DFT results

formula, space group, case, method, strain normal to the (0001) plane [%]
C5GeSi4Sn2, P3m1, -1.5% biaxial strain in the (0001) plane, PBE, 1.325
FeBr3 (ferric bromide), R-3, -1.2% biaxial strain in the (0001) plane, rVV10, 0.640
Cr2P4PdRu, P-3m1, +2.4% biaxial strain in the (0001) plane, PBE, -2.094
CdHgSeTe, P3m1, -1% biaxial strain in the (0001) plane, r2SCAN, 0.815